- Pt6WV [P-6m2, hexagonal]: DFT-PBEsol bulk modulus 296 GPa
- InTi4GeN2 [P-6m2, hexagonal]: PET-OMat-S (machine-learned potential) bulk modulus 144 GPa
- Cr4VTi [F-43m, cubic]: MACE-MPA-0 (machine-learned potential) bulk modulus 182 GPa
- AgLaAs [P63/mmc, hexagonal]: HISS bulk modulus 80 GPa
- Mg4SrBa [F-43m, cubic]: DFT-r2SCAN bulk modulus 25 GPa
- CdHg2In3Sb3Se3 [Cm]: DFT-PBEsol bulk modulus 44 GPa
- ZrTiHfN3 [Imm2]: MACE-MPA-0 (machine-learned potential) bulk modulus 258 GPa
- Hg3Cd3S2Se4 [P1, triclinic]: DFT-PBEsol bulk modulus 54 GPa